ordered Cd0.75Hg0.25Te in #6, +3% uniaxial strain along [010]
functional: HSE06@PBE
theoretical lowest direct bandgap: 0.782 eV
experimental value: Cd0.75Hg0.25Te (alloy, F-43m): optical gap 1.15 eV (film, electrodeposited as x = 0.72, annealed at 300 C with Hg loss, optical absorption)

rock-salt InN in Fm-3m
functional: AM05
aggregate compressional wave velocity VP: 6.065 km/s
vt (polycrystal): 3.458 km/s
Debye temperature (elastic): 492.4 K
experimental value: InN (P63mc): Debye temperature 660 K (298 K)

GeSi5 in #44, +3% uniaxial strain along [001]
functional: GFN1-xTB (tight binding)
theoretical band gap: 0.33 eV

MnGeO3 (manganese metagermanate) in #161, -1.2% biaxial strain in the (0001) plane
functional: RPBE
maximum local spin moment: 4.403 Bohr magnetons
experimental value: unstrained MnGeO3 (orthopyroxene (enstatite type), Pbca): ordered moment 4.27 μB (for Mn, 1.1 K, second Mn sublattice, neutron diffraction)

Hf2Se6Zr in #164
functional: PBE+D3(BJ)
a-axis length: 3.725 angstrom
c: 18.20 angstrom
density ρ: 7.000 g/cm3
mean nearest-neighbor separation: 2.675 angstrom

2H-CuInO2 in P63/mmc, -1.6% biaxial strain in the (11-20) plane
functional: GGA-PBE
E(ε) − E(0): 5.942 meV atom⁻¹
mean in-plane stress σ∥ (positive = tensile): -4.057 GPa

BaS2Sn in #166, on the lattice of PbSnS2
functional: PBE0
theoretical lowest direct bandgap: 2.369 eV
experimental value: unstrained BaS2Sn (monoclinic, P21/c): band gap 2.4 eV

NaN3 in C2/m, at 1.5 GPa
functional: GLLB-SC
harmonic mean of the directional hole effective masses: 2.618 m_e

K2WO4 (potassium tungstate) in #227
functional: PET-OMat-S (machine-learned potential)
incompressibility: 37 GPa

ordered AuGa0.5Al1.5 in #47, on the lattice of Cu2GaAl3
functional: GGA-PBE
electronic DOS in a window of about ±0.2 eV centered on the Fermi energy: 0.287 states/eV per atom

AgGaHg2Y4 in #166
functional: MACE-MPA-0 (machine-learned potential)
average volume per atom: 24.8 Å^3/atom

Co2GeLaSi in #107
functional: GGA-PBEsol
average volume per atom: 16.3 Å^3/atom

Sn2Si3Ge5 in I-4m2
functional: LAK
average volume per atom: 25.2 Å^3/atom

CaLiN in #62
functional: vdW-DF
average volume per atom: 14.9 Å^3/atom

HfSi3Ti2V2 in #6
functional: GGA-PBEsol
theoretical band gap: 0.00 eV

SnZnS2 in R3m, -1.2% biaxial strain in the (0001) plane
functional: rev-vdW-DF2
remark: doubtful
mean in-plane stress σ∥ (positive = tensile): -1.377 GPa

B2In2N3P in #8
functional: GGA-PBE
remark: doubtful: the gap is so narrow that the bands may be crossed or inverted
theoretical lowest direct bandgap: 0.020 eV

Mo3S7SeW in #156, +1% biaxial strain in the (0001) plane
functional: vdW-DF-C09
electron effective mass: 0.65 m_e

InAl2Sb3 in P3m1
functional: GGA-PBE
average volume per atom: 32.2 Å^3/atom

AlNO4 in #82
functional: GGA-PBEsol
average volume per atom: 10.9 Å^3/atom

CoMo2RuTa4 in #166, +2% biaxial strain in the (0001) plane
functional: GGA-PBE
net magnetization: 0.14 μB/atom

Al2Bi2EuO7 in #155
functional: PBE+U
average volume per atom: 17.3 Å^3/atom

Al4CoNd in #51
functional: GGA-PBE
average volume per atom: 17.8 Å^3/atom

ordered GaSe0.75S0.25, 2D slab, -1% biaxial strain in its plane
functional: GGA-PBEsol
E(ε) − E(0): 2.162 meV atom⁻¹
avg. in-plane σ2D (tension > 0): -1.023 N/m